Calculated properties

the gas-phase ion-pair formation e⁻ + Nb(SH)5 → Nb(SH)4⁺ + SH⁻ + e⁻ was studied in r²SCAN-D4//ωB97X-D3(BJ) (remark: not checked against measurements), where its thermochemical threshold energy at 0 K equals 7.05 eV.
Within B2GP-PLYP-D3(BJ)//ωB97X-D3(BJ), O-atom loss on electron ionization of gaseous NiOF (products: NiF⁺ + O + 2 e⁻) (remark: not checked against measurements) is found to have a thermochemical threshold energy at 0 K of 13.54 eV.
the fragmentation of an isolated Ge(SiH3)4 molecule into Ge(SiH3)3⁻ and SiH3 upon electron attachment was studied in PBE0-D3(BJ)//ωB97X-D3(BJ) (remark: not checked against measurements), where its thermochemical threshold energy at 0 K equals 0.43 eV.
electron-impact ion-pair formation from gas-phase POBr3 giving PBr3⁺ and O⁻ was studied in ωB97M-V//ωB97X-D3(BJ) (remark: not checked against measurements), where its thermochemical threshold energy at 0 K equals 12.93 eV.